Within r²SCAN+rVV10, LiAgSiS3 [P21/c] is found to have a shear elastic modulus of 13 GPa and a Young's modulus (Y) of 36 GPa.